Calculated properties

- Ag₄CrSn₃Te₈ [No. 166], (01-12) slab: r2SCAN surface energy 0.28 J m-2
- Si₅B₁₁C₅P₁₁ [No. 25], (0 1 0) slab: r²SCAN+rVV10 surface energy 2.38 J m-2
- MgNi₇Si₄O₁₆ [No. 166], (11-26) slab: r²SCAN+U surface energy 1.96 J m-2
- kagome FeSn, (20-21) slab: r2SCAN surface energy 1.11 J m-2